Computed values

Formula	Symmetry	Case	Functional	Remark	Energy relative to the R-3c structure [meV/atom]
hexagonal nickel carbide	P6<sub>3</sub>22, no. 182	-	vdW-DF-cx	doubtful: it includes the strain energy of another functional's geometry	1.92
orthorhombic carbon dioxide	Cmce, no. 64	-	LDA	-	-1.33
beta-gallium oxide	C2/m, no. 12	-	GFN1-xTB (tight binding)	-	-115.8
tetragonal yttrium orthoferrite	P4mm, no. 99	-	BEEF-vdW	not the ground state; doubtful: it includes the strain energy of another functional's geometry	96.19
α-nitrogen	Pa-3, no. 205	P213 before optimization	r2SCAN+D3(BJ)	-	-1.72
CSe2	P63/mmc	-	vdW-DF-C09	doubtful: it includes the strain energy of another functional's geometry	666.1
rhombohedral KAgCl<sub>3</sub>	R-3c, no. 167	initial structure: R3c	PET-OMat-S (machine-learned potential)	-	0.16
rhombohedral KBe<sub>2</sub>BO<sub>3</sub>F<sub>2</sub>	R32, no. 155	relaxed from the R32 structure	SevenNet-l3i5+D3(BJ) (machine-learned potential)	-	0.30
BiNiO3	Pm-3m	-	RPA@r2SCAN	-	93.61
orthorhombic LaNiO<sub>3</sub>	Imma, no. 74	-	RPA@r2SCAN	-	2.33